formula & space group & system & method & remark & result \\
\hline
HfSiO4 & I41/amd & vacancy of Si, net spin 1 μB at charge -3 and 0 μB at charge -4, in a metastable form at charge -4 & DD-r2SCAN & one charge is never the lowest (negative U); such values missed their lab check & reorganization energy in charge state -3, from the optimized geometry of charge state -4 1.72 eV; electron–phonon coupling strength (Huang–Rhys factor) in charge state -3, from the geometry of charge state -4 61; effective mode energy in charge state -3, one-dimensional -3/-4 configuration coordinate 25 meV; reorganization energy in charge state -4, from the optimized geometry of charge state -3 1.78 eV; electron–phonon coupling strength (Huang–Rhys factor) in charge state -4, from the geometry of charge state -3 63; effective mode energy in charge state -4, one-dimensional -3/-4 configuration coordinate 25 meV \\
wurtzite AlN with Sc on 25% of the cation sites, with the dopants filling adjacent basal planes in turn & - & stress-free, Al36Sc12N48 cell & HSE & - & v_L along c at constant D 9.96 km s⁻¹ \\
HCl adsorbed on bare zinc-blende ZnS(110) & - & molecular adsorbate, areal density 0.82 nm⁻² & r2SCAN+rVV10 & - & net QTAIM charge of the adsorbate -0.03 e; vacuum level shift upon adsorption -0.04 eV \\
Au & Fm-3m, cubic & 90° (edge) 1/2⟨110⟩ dislocation, dislocation with b = 1/2⟨110⟩ lying along ⟨112⟩ in the (111) slip plane, periodic dipole model, 26 Å between cores & GGA-PBEsol & not checked against measurements & line energy of the dislocation, sum of core energy and elastic strain energy 0.381 eV/Å; dislocation excess volume per unit length 3.3 Å³/Å \\
non-crystalline InGaZnO4 formed by cooling at 270 kelvin per picosecond & - & O atom (bonded to 2 In and 1 Ga; to 3 In and 1 Ga without the defect; 2.29 Å from the defect) at an O vacancy (charge 0; the missing O was bonded to 1 In and 2 Ga; nearest metals Ga at 1.7 Å, In at 2.0 Å, Ga at 2.1 Å, Ga at 3.0 Å and Zn at 3.3 Å) & r²SCAN & such values missed their lab check; a learned potential made the glass & oxygen-17 quadrupolar coupling C_Q 4.09 MHz; quadrupolar asymmetry parameter η_Q 0.42 \\
Si0.5Ge0.5(100)-(2×1), with one F on each dimer atom & - & etch step F2(g) → F (on a further Si) + F (on its neighbour Ge and a further Si), with the surface's Ge-Si parted (the first reaction of F2 near the Ge-Ge back bond of (*Ge)GeF3; once the site has reacted with 2 F2), 1.22 nm² cell & r2SCAN+rVV10 & one random arrangement of the alloy & zero-point energy change upon adsorption prior to reaction 0.03 eV; ZPVE correction to ΔE_rxn (product relative to separated reactants) 0.06 eV \\
a parallel bilayer of MgCl2 on H-MoTe2 in AbA BcA stacking & - & sites lettered from the bottom, anions in capitals, strained to a common lattice & optB86b-vdW & not checked against measurements & dipole potential step (upper vacuum relative to lower vacuum) 177.5 mV; in-plane rigid-layer mode frequency 16.9 cm^-1; ω_LBM (rigid layers) 34.7 cm^-1 \\
gaseous TeH(iPr)⁻ & - & doublet, in loosely held pieces, anion of: hydrido(isopropyl)tellurium & ωB97X-D3(BJ) & - & Hirshfeld charge on Te -0.79 e; Hirshfeld ρ_s(Te) 0.01 \\
N on O's site in amorphous In-Ga oxide (In:Ga = 3:1) & - & mean over 4 sites with 3 In + 1 Ga around the replaced O & HSE & a learned potential made the glass; not checked against measurements, and a related check on crystals missed & reaction energy ΔE for V_O (charge +2) + ½N2 → filled site (charge -1) with E_F at the conduction band minimum (negative if favourable) 0.90 eV \\
AlN(0001) with OH and H2O coadsorbed on first-layer Al at fractional coverages of 0.75 and 0.25, respectively & - & etch step *Al + *OH + HF(g) + H2O(g) → *Al-F + H2O(g) + H2O(g) (HF turning OH into H2O, with H2O as the proton's relay), 1.00 nm² surface cell & rev-vdW-DF2//r2SCAN+rVV10 & not checked against measurements; the polar slab has an unscreened field; the surface is metastable, as it has a lower form & total binding energy of the two coadsorbed reactants relative to the free molecules and surface (negative if bound) -1.04 eV; reaction energy from separated reactants to separated products at the most favorable site found -0.49 eV \\
free-standing (001) slab of polar orthorhombic (Pca21) Hf0.5Zr0.5O2 with 6 cation layers & - & [001] polar axis, alternating Hf/Zr cation planes, OH⁻ adsorption on the positive face and H⁺ adsorption on the negative face, 3 of each per 53 Å² (1×2) cell & HSE06 on r2SCAN+rVV10 geometries & not checked against measurements; includes the effect of the field from its faces' net charge & surface excess energy per unit area relative to the parent crystal and gaseous H2O at 0 K, averaged over both sides 0.763 J/m2; relative energy ΔE taking the bulk m-phase (P21/c) and isolated H2O at 0 K as zero 277.0 meV per cation \\
amorphous Ga2O3 (a-Ga2O3) & - & Ga atom (neighbours O at 1.83, 1.84 and 1.87 Å; H at 1.57 Å; nearest metal Ga at 2.87 Å; 1.57 Å from the defect) at interstitial H (charge -1; as H on metal; nearest metals Ga at 1.6 Å, Ga at 1.9 Å, Ga at 2.8 Å, Ga at 2.9 Å and Ga at 2.9 Å) & r²SCAN & such values missed their lab check; a learned potential made the glass; usually not the lowest form at this charge & gallium-71 quadrupolar coupling C_Q 14.7 MHz; quadrupolar asymmetry parameter η_Q 0.24 \\
bare RuAl(110) & - & C atom (bonded to H and 2 C, and to 2 Ru of the surface; one of 2 alike) of intact adsorbed CoCp2, coverage 1.00 per nm² & r2SCAN+rVV10 & partly dissociated, with a bond stretched by over 18%; at best metastable, as a reacted form is lower & r(C-H) 1.21 Å; minimum C–C bond length 1.47 Å; longest C–C bond 1.49 Å; shortest C–Ru_surf bond distance 2.10 Å; C-Ru bond length to surface (max) 2.34 Å; height relative to the topmost heavy atom of the surface before adsorption 1.8 Å \\
the reaction N(CH3)3* → CH3N(CH2)CH3* + H* on Al-terminated Al3Ta(110) & - & - & RPBE//rev-vdW-DF2 & - & forward activation barrier from the adsorbed reactant 1.65 eV; TS energy vs. gas-phase reactant 1.36 eV \\
SiF4/(2×2)-O/Ru(0001) with a quarter monolayer of hcp-site O & - & molecular adsorbate, areal density 0.99 nm⁻² & r2SCAN+rVV10 & - & net QTAIM charge of the adsorbate -0.03 e; Δφ upon adsorption -0.23 eV \\
gas-phase dissociation Ta(SiMe3)Cl4 → TaCl4 + SiMe3 & - & - & PBE0-D3(BJ)//ωB97X-D3(BJ) & not checked against measurements & bond dissociation energy (BDE) at 0 K 2.07 eV \\
the gas-phase reaction PhMe → cyclo[C(CH2)CHCHCHCHCH] + H & - & - & a collision-limit estimate on r2SCAN-D4//PBE0-D3(BJ) with Lindemann falloff & not checked against measurements & log k upper limit (base 10, k in s⁻¹) at 300 °C and 100 Pa N2 -15.9 \\
oxidation of the Ga–As bond in the GaAs cluster model Ga(OH)2(H2O)-AsH2 by H2O2 in aqueous solution & - & 4 extra explicit H2O, [etchant] = 1 M, multistep oxidation pathway & ωB97M-V/SMD//B3LYP-D4 & this method missed its lab check; probably too high, as this functional overestimates saddles with a long O-O bond; includes the metal's uptake of water; the metal may hold too few waters & Gibbs energy of the first transition state relative to the separated reactants (As-O forms, O-O breaks and 2 H transfers, 25 °C) 105.8 kJ/mol \\
clean NiSi(010) surface (indexed in Pnma with b as the shortest axis) & - & Cl atom (in Cl2HSi; bonded to Si) of reacted SiHCl3 (split into Cl2HSi (on Ni and Si) and Cl (on Si)), surface coverage 0.89 nm⁻² & RPBE ΔSCF on r2SCAN+rVV10 geometries & not checked against measurements; the thin slab distorts; the surface is metastable, as it has a lower form; other products may be lower & Cl 2p3/2 binding energy shift relative to Cl bonded to Si in gas-phase SiHCl3 (work function of the adsorbate-free surface added) -2.48 eV \\
Al0.25Ga0.75N grown pseudomorphically on GaN(0001) & - & Al atom (bonded to 4 N at 1.85 to 2.13 Å; 2.0 Å from the defect's centre; 0.7 Å into the Al0.25Ga0.75N from the interface at the Ga face (0001) of GaN) at interstitial H (charge +1; 2.7 Å into the Al0.25Ga0.75N from the interface at the Ga face (0001) of GaN) in a stack & PBEsol ΔSCF on HSE06 geometries & atoms' shifts narrowly missed their lab check; one small model of the interface; the alloy is an ordered stand-in; the frozen core made Al's shifts 12% off in test molecules & ΔBE(Al 2p) vs. the interior average of defect-free Al0.25Ga0.75N 0.93 eV; initial-state term of the Al 2p XPS chemical shift, measured from the mean peak position within the Al0.25Ga0.75N layer of the defect-free model 0.99 eV; final-state contribution to the Al 2p binding-energy shift relative to the mean line inside defect-free Al0.25Ga0.75N -0.06 eV \\
low-cristobalite SiO2 (101) facet terminated by single silanols at 4.9/nm² & - & O atom (in C9H24HfN3O3; bonded to 2 O) of the adsorbed product of the step O-Hf(NEtMe)3* + O3 → O-Hf(NEtMe)2(NMeCHMe-OOOH)* (earlier: Hf(NEtMe)4 binds at O-H and loses NEtMe as HNEtMe), surface coverage 0.61 nm⁻² & r2SCAN ΔSCF on r2SCAN+rVV10 geometries & not checked against measurements; the product may have lower forms & initial-state part of the O 1s shift (relative to O bonded to 2 O in gaseous O3) -4.42 eV \\
amorphous InGaZnO_x (In/Ga/Zn molar ratio 1/1/2) & - & In atom (bonded to 5 O; to 6 O without the defect; 2.12 Å from the defect) at an O vacancy (charge 0; the missing O was bonded to 1 In, 1 Ga and 2 Zn; nearest metals Zn at 1.6 Å, Zn at 1.7 Å, In at 2.1 Å, Ga at 2.9 Å and Ga at 3.7 Å) & HSE06 on r2SCAN geometries & such values missed their lab check, which had only other elements; a learned potential made the glass; includes a lasting rearrangement of the glass & quadrupole coupling constant C_Q of ¹¹⁵In -353 MHz \\
a-Ga-Zn-O (cation ratio Ga:Zn = 2:1) & - & O vacancy holding one H (charge 0; as H on metal; the missing O was bonded to 3 Ga; nearest metals Ga at 1.7 Å, Ga at 1.9 Å, Ga at 2.2 Å, Zn at 3.1 Å and Ga at 3.1 Å) & r²SCAN & not checked against measurements; a learned potential made the glass; this form is never the stable one in HSE06 & rms EPR linewidth ΔB_rms (whole pattern, In, Ga and H hyperfine structure) 99.9 mT; root-mean-square width of the entire electron spin resonance spectrum arising from indium, gallium and hydrogen hyperfine interactions (neglecting the nucleus that broadens it most) 18.3 mT; participation ratio (PR) of the spin density as a fraction of a roughly 170-atom cell 0.038 \\
gaseous TiCl3 & - & name: titanium trichloride & binary-encounter-Bethe (BEB) theory on Hartree-Fock orbitals with an ωB97M-V threshold & not checked against measurements; Hartree-Fock's electronic state may differ from DFT's & maximum of the total ionization cross section σ_ion(E) for electron collisions 12.5 Å²; electron energy at which the ionization cross section peaks 70 eV \\
adatom of aluminum on the C2/m CuAl(20-1) surface with a top layer of both aluminum and copper & - & ideal cut, cell with β = 125° & RPBE & the same calculation in r2SCAN missed its lab check on pure metals' adatoms; another, rearranged cut of this plane is lower; this ideal face wouldn't be stable in equilibrium & migration barrier along [0-10] 0.65 eV; migration energy perpendicular to [0-10] 1.19 eV \\
perovskite-phase CaTiO3 with Sn occupying 2 of the Ti sites in 8 formula units & - & single quasirandom supercell, lattice fixed at its zero-stress parameters, P21 symmetry, a ≤ b ≤ c in pseudocubic notation, single-domain state at 0 K & GGA-PBEsol & the same calculation in r2SCAN+rVV10 missed its lab check; r2SCAN+rVV10 overestimates undoped CaTiO3's permittivity & relative permittivity ε_r in the b direction from the D–E chord between ±1 MV/cm 123; ΔP_b from 0 to 1 MV/cm (E ∥ b) 10.82 μC/cm²; volumetric capacitive energy density at 1 MV cm⁻¹ along b 3.00 J/cm³ \\
NiSi2 & - & densely packed step exposing a triangular microfacet (step B) on the (111) facet, CaF2 structure, single-trilayer step on unreconstructed (331) vicinal, complete Si/Ni/Si terraces of width 7.7 Å, minimum-energy PBEsol edge termination at the center of the chemical potential window, 6-coordinate Ni as its least coordinated site, stoichiometry preserved & RPBE on rescaled PBEsol geometries & the same calculation in r2SCAN+rVV10 missed its lab check & E_step per period along the step 324 meV; E_step per unit length 83.6 meV/Å \\
gaseous MoI4⁻ & - & anion of: molybdenum tetraiodide & ωB97M-V//ωB97X-D3(BJ) & - & ground-state multiplicity 4 \\
clean CoSi2(111) with the surface stacking sequence Si/Co/Si & - & surface Si atom (bonded to 3 Co and 2 Si, and to Co of the adsorbate; level with the adsorbate-free surface's top heavy atom) beside reacted Co2(CO)8 (split into 2 × C4CoO4 (on Co and Si)), surface coverage 0.91 nm⁻² & r2SCAN on r2SCAN+rVV10 geometries & other products may be lower & initial-state Bader charge of Si (no core hole) 0.56 e; QTAIM charge of Si in the presence of the core hole, including the hole's charge -0.39 e \\
amorphous InGaZnO_x (In/Ga/Zn molar ratio 2/2/1) & - & O atom (bonded to 1 In, 1 Ga and 1 Zn at 1.78 to 2.16 Å), quenched, defect-free, sample ID 4 & r²SCAN & such values missed their lab check; a learned potential made the glass & oxygen-17 quadrupolar coupling C_Q -3.42 MHz; quadrupolar asymmetry parameter η_Q 0.81 \\
two-atom system of uncharged Fe and Zr in free space & - & head-on impact, CM-frame energies, lowest electronic state obtained & scalar-relativistic ωB97M-V & not checked against measurements & distance of closest approach at 1 eV 1.583 Å; distance of closest approach at 3 eV 1.504 Å; distance of closest approach at 10 eV 1.368 Å; distance of closest approach at 30 eV 1.203 Å; distance of closest approach at 100 eV 0.989 Å; distance of closest approach at 300 eV 0.794 Å \\
reaction Ir(MeCp)(cod)* + O* → Ir(MeCp)* + cyclo[CH(O)CH2CH2CHCHCH2CH2CH]* on Ir(111) & - & cod: 1,5-cyclooctadiene & r2SCAN+rVV10//rev-vdW-DF2 & the same calculation in rev-vdW-DF2 missed its lab check; the path may rise further; only an estimate, as no saddle converged & E_act vs. separately adsorbed reactants 1.90 eV \\